First-principles data

[optB88-vdW//rev-vdW-DF2] RhCl(CO)2(ads) on (Al,Rh)-terminated RhAl(110) with H preadsorbed at 11.9 nm⁻², 1.01 nm² cell (remark: the same calculation in rev-vdW-DF2 missed its lab check on clean surfaces): adsorption energy, with more negative values meaning stronger binding = -3.01 eV
[r²SCAN+rVV10] zinc blende Al0.67Sc0.33N with Mg on 8.33% of the cation sites and Ti on 8.33% of the cation sites, stress-free, one quasi-random Al24Sc16Ti4Mg4N48 cell (remark: the same calculation in HSE06 missed its lab check): calculated VBM–CBM gap (counting any defect levels) = 2.40 eV
[PBEsol on r²SCAN geometries] single interstitial Sr atom in a-SiO2, charge +2, mean over cells (remark: not checked against measurements; a learned potential made the glass): Em for migration 10 Å away from the lowest-energy site = 1.10 eV
[ωB97M(2)//PBE0-D3(BJ)] gas-phase reaction Al(CH3CH(CH3)O)I2 → Al(CH3)I2 + CH3CHO (remark: not checked against measurements): reaction enthalpy at 298 K = 162.0 kJ/mol
[ωB97M-V//r²SCAN+rVV10] W(CO)6 adsorbed on AlN(0001), with NH2 on three in four of the top Al atoms and NH3 on the rest, coverage 1.00 per nm², intact (remark: not checked against measurements; the slab has an unscreened polarization field): Ead (negative values indicate attraction to the surface) = -0.55 eV
[ωB97M-V/C-PCM//B3LYP-D4] reaction in water in which HF, acting with HCl, cleaves the Si–O bond of a Si(OH)2F-OSiH3 cluster used to model SiO2, 3 further explicit waters, etchant at 1 mol/L, its parts already together, associative path (remark: this method missed its lab check): free energy of the pre-reaction complex with respect to the isolated reactants at 25 °C = 18.7 kJ/mol, free energy of TS1 (Si–F formation with H transfer) relative to the isolated reactants at 25 °C = 51.3 kJ/mol, free energy of intermediate 1 (adduct) at 25 °C with respect to the separated reactants = 31.4 kJ/mol, Gibbs free energy of the second transition state (H transfer) relative to the separated reactants at 25 °C = 34.1 kJ/mol, second-intermediate free energy referenced to the free reactants (adduct, 25 °C) = 33.1 kJ/mol, Gibbs energy ΔG of the post-reactive complex relative to the reactants at infinite separation (25 °C) = 9.0 kJ/mol
[HISS] SiO2 layer on Si(001), Si dangling bond (backed by three Si, a model of the Pb1 centre) with B in place of the Si near the interface, 0.7 Å into the Si from interface 2 (remark: one site in one model; the same calculation in HSE06 missed its lab check): ε(0/-1) − E_VBM, Si = 1.20 eV
[rev-vdW-DF2] Si2(ads) on Si-terminated TiSi2(111), C54 phase: shortest Si_ads–Si_surf distance = 2.37 Å, shortest adsorbate-to-substrate Si–Ti bond distance = 2.64 Å, Si-Si bond length of the adsorbed species = 2.32 Å
[r2SCAN] a-GaZnO (Ga:Zn = 1:2), O atom (neighbours Ga at 1.85 Å (which has 3 O), Ga at 1.88 Å (4 O), Zn at 2.01 Å (4 O); 2.07 Å from the defect) at an O vacancy (charge +1; the missing O was bonded to 1 Ga and 3 Zn; nearest metals Ga at 1.6 Å, Zn at 2.3 Å, Zn at 2.4 Å, Zn at 2.5 Å and Ga at 3.5 Å) (remark: a learned potential made the glass; this form is never the stable one in HSE06): Ns↑ − Ns↓ in the atom's PAW sphere = 0.003 electrons, p-orbital spin population in the atom's PAW sphere = 0.044 electrons
[r2SCAN] polar orthorhombic (Pca21) Hf0.5Zr0.5O2 with Mg on 3.12% of the cation sites and compensating vacancies on 1.56% of the O sites, (111) film at -3% biaxial strain, one quasi-random Zr16Hf15MgO63 cell, uniform polarization reversal through the tetragonal structure (remark: the same calculation in r2SCAN+rVV10 missed its lab check; the tetragonal structure is no minimum here, so the path may pass by others; real films switch at far lower fields): homogeneous-switching coercive field from the path's steepest slope, forward = 13.3 MV/cm, intrinsic Ec from the steepest slope of the path (backward) = 6.8 MV/cm
[r²SCAN with half a core hole] amorphous In-Ga-Zn-O (In:Ga:Zn = 1:3:6), O atom (neighbours Ga at 1.80 Å (which has 4 O), Ga at 1.85 Å (4 O), Zn at 2.06 Å (4 O); 3.22 Å from the defect) at an O vacancy (charge +2; the missing O was bonded to 2 Ga and 1 Zn; nearest metals Ga at 1.8 Å, Zn at 2.0 Å, Ga at 2.7 Å, Zn at 3.0 Å and Zn at 3.5 Å), 1 eV broadening, energy scale calibrated to ZnO's measured peak (remark: such values missed their lab check; a learned potential made the glass; includes a lasting rearrangement of the glass): oxygen K-edge XAS onset (0.25 Mb cross-section threshold) = 532.61 eV, O K-edge XAS intensity-weighted average energy (IWAE, 528–548 eV) = 539.02 eV, oxygen K-edge absorption peak energy (1st of 2 peaks) = 536.6 eV, photon energy of O K-edge absorption peak 2 of 2 = 540.6 eV
[rev-vdW-DF2] SiN adsorbed on Co/Si-terminated CoSi(100): Bader charge on the adsorbate (net) = -0.96 e, work function change upon adsorption at one adsorbate per 1.17 nm² = 0.11 eV, ω_max of the adsorbate (harmonic) = 684 1/cm
[PBE0-D3(BJ)//ωB97X-D3(BJ)] gaseous AuF3, name: gold trifluoride (remark: not checked against measurements): vertical ionisation energy (VIE) = 12.57 eV, first adiabatic ionization energy = 12.42 eV, electron affinity (vertical) = 3.93 eV, adiabatic EA = 4.37 eV, first VDE of the corresponding monoanion = 4.94 eV
[optB88-vdW//rev-vdW-DF2] NO adsorbed on the Ru(10-15) surface (remark: the same calculation in rev-vdW-DF2 missed its lab check on binding energies): Gibbs adsorption energy within the harmonic approximation at 200 °C and 10 Pa = -1.87 eV, Gibbs adsorption energy within the harmonic approximation at 300 °C and 10 Pa = -1.61 eV, Gibbs adsorption energy within the harmonic approximation at 400 °C and 10 Pa = -1.35 eV
[LAK ΔSCF on r²SCAN geometries] a-InGaZnO4 (low density, 4.75 g/cc), In atom (neighbours O at 2.05, 2.12, 2.14 and 2.26 Å; H at 1.85 Å; nearest metal Zn at 3.09 Å; 1.85 Å from the defect) at an O vacancy holding one H (charge -1; as H on metal; the missing O was bonded to 2 In and 1 Ga; nearest metals Ga at 1.9 Å, In at 2.0 Å, In at 2.2 Å, Zn at 3.3 Å and Zn at 3.4 Å) (remark: not checked against measurements; a learned potential made the glass; the structure isn't a minimum in HSE06; metals trap two of the electrons, and in HSE06 such forms are almost never as stable as charge +1; without the cell's charged background, about 0.2 eV higher per unit of positive charge): In 3d core-level shift (CLS) from the mean In binding energy in the pristine film = 0.29 eV
[rev-vdW-DF2//r²SCAN+rVV10] a-HfO2 (6.7 OH/nm²), reaction O-H* + MoO2Cl2 → O-MoO2Cl* + HCl at a full inhibitor layer of aniline (bound by aniline + OH* → C6H6N* + H2O; 4.2 per nm²), less one molecule per cell,, 1.19 nm² cell (remark: not checked against measurements; one patch of a glass that a learned potential made): reaction energy from the separated reactants to the separated products = -0.22 eV